Calculated properties

F$_6$LiP (Fm$\bar{3}$m, No. 225), (110) slab, 12.9 Å film; HSE06; mean distance to the nearest neighbour: 1.650 Å; distance between the film's outermost nuclei: 12.66 Å; shortest distance between two atoms: 1.569 Å
CGaTi$_6$ (R$\bar{3}$, No. 148), (11$\bar{2}$0) slab, 3.9 Å film; r²SCAN; mean distance to the nearest neighbour: 2.120 Å; distance between the film's outermost nuclei: 2.896 Å; shortest distance between two atoms: 1.991 Å
Hf$_3$N$_8$TiZr$_4$ (Cm, No. 8), neutral nitrogen vacancy (VN) (site 8 of 8), 48-atom cell, from the pure elements; HSE06 (remark: doubtful: it includes the strain energy of another functional's geometry); formation energy: 3.26 eV
Al$_5$Ga$_2$InN$_8$ (Pmm2, No. 25), neutral aluminum vacancy (VAl) (site 3 of 4), 32-atom cell; r²SCAN; mean outward shift of the defect site's first shell of neighbours: 0.146 Å; largest shift of a host atom: 0.210 Å
Y4PdAg2Ga (R-3m), In substituting for Ga, 1 in 4; HSEsol; density of states within about 0.4 eV of the Fermi level: 0.509 states/eV per atom
H$_6$MnNaRb$_2$ (P$\bar{3}$m1, No. 164); PBEsol; magnetic moment: 0.20 μB/atom
GeO$_4$Sr$_2$ (Fddd, No. 70); HSE06; formation energy: -2.57 eV/atom
CuInMg$_4$ (C2/c, No. 15), (100) slab, 7.6 Å film; WC; work function: 3.07 eV
H$_6$LaNaOs (F$\bar{4}$3m, No. 216), magnesium substituting for sodium (MgNa), 1 in 8; HSE06; calculated widest gap near the Fermi level: 3.599 eV; calculated gap between filled and empty levels: 0.000 eV
HgMgTe$_3$Zn (Cm, No. 8), (010) slab, 6.7 Å film; BEEF-vdW; ionization potential: 5.50 eV
WMoS2Te2 (P21/m), P substituting for S (next to 3 W), 1 in 8; optPBE-vdW; substitution energy: 1.43 eV
Bi-I, antimony on a lattice site (SbBi), 1 in 32; TM (remark: doubtful: it includes the strain energy of another functional's geometry); substitution energy: 0.04 eV
HfSnSe2Te2 (P-3m1); LDA; density of states within about 0.4 eV of the Fermi level: 0.208 states/eV per atom
S$_2$Ti, bismuth substituting for sulfur (BiS) in a sheet, 1 in 24; r²SCAN (remark: doubtful: the cells may differ in a second way, such as a distortion that only some of them made, so their differences needn't come from the stated change); mean distance from the doped site to its 3 nearest neighbours: 2.802 Å
MgCdZnTe3 (Imm2); HSE06; formation energy: -0.74 eV/atom
AgCa$_2$Si$_3$ (Fmmm, No. 69), tin substituting for silicon (SnSi) (site 2 of 2), 1 in 12; PBEsol; density of states within about 0.4 eV of the Fermi level: 0.256 states/eV per atom
BaSe$_3$Si (C2/m, No. 12), (001) slab, 16.0 Å film; HSE06; calculated band gap: 3.20 eV
Cd$_8$SSe$_3$Te$_4$ (Pm, No. 6); Stillinger-Weber (force field); volume: 30.3 Å³/atom
AgBa$_2$Sr (R3m, No. 160); HISS; calculated band gap: 0.00 eV
Ag$_2$CoF$_7$Sc (Imma, No. 74); r²SCAN (remark: not the ground state); largest spin moment on one atom: 2.656 μB
AgSCO3F3 (R-3), sheet, 1 layer; TASK; calculated smallest direct gap: 4.758 eV
CaZn (R-3m), Ni substituting for Zn, 1 in 14; r²SCAN; density of states within about 0.4 eV of the Fermi level: 0.713 states/eV per atom
europium cadmium antimonide (EuCd$_2$Sb$_2$) (P$\bar{3}$m1); PBEsol; spin polarisation near the Fermi level: 91.17 %; largest spin moment on one atom: 6.875 μB
LaO$_2$ (Immm, No. 71), (010) slab, 13.2 Å film; HSE12+SOC; ionization potential: 6.02 eV